Task: estimate the hybrid DFT (HSE06) result for As_In defect near the interface between HfO2 and In-terminated InAs(001) (interface 2: lower cation-terminated InAs(001) against HfO2, depth in InAs: 0.9 Å, nearest neighbors of site: 2 As + 2 O) (remark: one site in one model).
Answer: net spin moment (charge state +1) 1 μB, length of the As atom's shortest bond, to O (charge state +1) 1.743 Å, intrinsic atomic orbital (IAO) charge of the As atom (charge state +1) 1.04 e and largest Hirshfeld spin of one atom, on As (charge state +1) 0.41 μB

Task: estimate the hybrid DFT (HSE06) result for an O atom in an interstitial position near the boundary between orthorhombic Hf0.5Zr0.5O2(100) and amorphous SiO2 (in a-SiO2, 1.2 Å from interface 1, nearest neighbours 1 O + 1 Si (q = +2) and 1 Hf + 1 Si (q = -2)) (remark: one site in one model).
Answer: net spin moment (charge state -1) 1 μB, length of the O atom's shortest bond, to Si (charge state -1) 1.646 Å, intrinsic atomic orbital (IAO) charge of the O atom (charge state -1) -0.50 e and largest Hirshfeld spin of one atom, on O (charge state -1) 0.86 μB

Task: estimate the hybrid DFT (HSE06) result for an O-vacancy complex with 2 N in place of 2 neighboring O, near the interface between amorphous HfO2 and the amorphous SiO2 beneath it (distance from interface 1 into the amorphous HfO2: 0.3 Å) (remark: one site in one model; involves a charge at which two N have bonded as N2 or its anion; its depth differs with its charge).
Answer: net spin moment (charge state +2) 0.00 μB

Q: What does hybrid DFT (HSE06) give for H_i point defect near the interface of a-Al2O3 on a-Si3N4 (site in a-Si3N4 at 3.8 Å from interface no. 2, bound to 1 N in the +1 state and to 1 Si in the -1 state) (remark: one site in one model)?
A: The net spin moment (charge state +1) is 0.00 μB, the length of the H atom's shortest bond, to N (charge state +1) is 1.016 Å and the intrinsic atomic orbital (IAO) charge of the H atom (charge state +1) is 0.33 e.

Q: What does hybrid DFT (HSE06) give for carbon substituting for silicon with added hydrogen close to the interface between Si4O5N2 and Si(001) (in the silicon, 3.5 Å away from interface 1) (remark: one site in one model)?
A: The net spin moment (charge state -1) is 0.00 μB.

Q: What does hybrid DFT (HSE06) give for O at an interstitial site near the interface between (0001)-oriented 4H-SiC and its Al2O3 overlayer (depth 5.2 Å in the amorphous Al2O3 from interface 2 with the C-face (000-1) 4H-SiC, bonds to 2 Al when charged 0, to 3 Al when charged -2) (remark: one site in one model; its depth differs with its charge)?
A: The net spin moment (charge state -2) is 0.00 μB, the length of the O atom's shortest bond, to Al (charge state -2) is 1.834 Å and the intrinsic atomic orbital (IAO) charge of the O atom (charge state -2) is -0.90 e.

Q: What does hybrid DFT (HSE06) give for a Si vacancy with added 2 H near the interface of SiO2 on the polar faces of 4H-SiC (0.7 Å from the SiO2/4H-SiC(0001) Si-face interface (interface 1), on the 4H-SiC side) (remark: one site in one model; a broken-symmetry spin state)?
A: The net spin moment (charge state 0) is 0.00 μB and the largest Hirshfeld spin of one atom, on C (charge state 0) is -0.58 μB.

Q: What does HSE06+D3(BJ) give for the hydrogen interstitial (H_i) in the vicinity of the monolayer MoS2/a-HfO2 interface (0.4 Å from interface 2 on the monolayer MoS2 side, q = +1: bonded to 1 O, q = -1: bonded to 1 S) (remark: one site in one model)?
A: The net spin moment (charge state -1) is 0.00 μB, the length of the H atom's shortest bond, to S (charge state -1) is 1.400 Å and the intrinsic atomic orbital (IAO) charge of the H atom (charge state -1) is 0.00 e.

Task: estimate the hybrid DFT (HSE06) result for the Ga vacancy plus 2 H near the interface of Al2O3 on GaN(0001) (3.4 Å inside GaN from interface 1, Al2O3/GaN on the (0001) Ga face) (remark: one site in one model).
Answer: net spin moment (charge state +2) 1 μB and largest Hirshfeld spin of one atom, on N (charge state +2) 0.60 μB

Q: What does HSE06+D3(BJ) give for an O vacancy with added 2 H near the interface of amorphous HfO2 on monolayer WS2 (1.1 Å into the amorphous HfO2 from interface 1) (remark: one site in one model; the passivant doesn't stay bonded at the defect)?
A: The net spin moment (charge state +3) is 1 μB and the largest Hirshfeld spin of one atom, on Hf (charge state +3) is 0.39 μB.

Task: estimate the hybrid DFT (HSE06) result for Ga substituting for Si near the Si3N4/Al0.25Ga0.75N interfaces on both polar faces (2.8 Å into the amorphous Si3N4 from interface 2, the N face, (000-1), of Al0.25Ga0.75N against Si3N4, at a site bonded to 4 N) (remark: one site in one model).
Answer: net spin moment (charge state +1) 0.00 μB, length of the Ga atom's shortest bond, to N (charge state +1) 1.842 Å and intrinsic atomic orbital (IAO) charge of the Ga atom (charge state +1) 0.96 e

Task: estimate the hybrid DFT (HSE06) result for an O vacancy in the near-interface region of crystalline monoclinic ZrO2(001) on amorphous SiO2 (depth 5.9 Å into m-ZrO2 measured from interface 2, 3 Zr neighbours) (remark: one site in one model).
Answer: net spin moment (charge state 0) 0.00 μB and shortest distance across the vacancy, Zr-Zr (charge state 0) 3.33 Å

Q: What does hybrid DFT (HSE06) give for isolated Si adatom on an unsupported 1T-HfS2 monolayer (remark: such sites, shapes and spins missed their lab check)?
A: The net spin moment (charge -1) is 3 μB, the distance from the Si atom to its nearest neighbour, S (charge -1) is 2.34 Å, the height of the Si atom above the sheet's outer atomic plane (charge -1) is 1.26 Å and the Bader charge of the Si atom (charge -1) is 1.24 e.

Q: What does rev-vdW-DF2 on r2SCAN+rVV10 geometries give for one Ar atom on free-standing graphene with a trivacancy (bound by physisorption)?
A: The net spin moment is 1 μB.

Task: estimate the HSE06+D3(BJ) result for an O vacancy near the interface between amorphous Al2O3 and monolayer MoS2, Al2O3 on top (layer: amorphous Al2O3, distance from interface 1: 5.2 Å, bonded atoms: 3 Al) (remark: one site in one model).
Answer: net spin moment (charge state 0) 0.00 μB and shortest distance across the vacancy, Al-Al (charge state 0) 2.64 Å

Task: estimate the hybrid DFT (HSE06) result for an O vacancy with added N near the interface of amorphous La2O3 on amorphous SiO2 (1.8 Å into the amorphous La2O3 from interface 1) (remark: one site in one model).
Answer: net spin moment (charge state +2) 1 μB, length of the N atom's shortest bond, to O (charge state +2) 1.328 Å, intrinsic atomic orbital (IAO) charge of the N atom (charge state +2) -0.32 e and largest Hirshfeld spin of one atom, on N (charge state +2) 0.58 μB